First-principles data

compound	system	theory	remark	²⁵Mg HFC principal component A_ii (smallest in magnitude) [MHz]	²⁵Mg principal hyperfine coupling constant of intermediate magnitude [MHz]	largest-magnitude principal value of the ²⁵Mg hyperfine tensor [MHz]
MgO	Au incorporated on the Mg sublattice, charge +2, spin 1/2, about D4h symmetry, nucleus: Mg with 6 O at 2.04 to 2.11 Å, 4.29 Å from the atom with the most spin, mean of 2 alike	HSE06 hybrid DFT	the isotropic part lacks core polarization	-1.99	-1.99	-4.04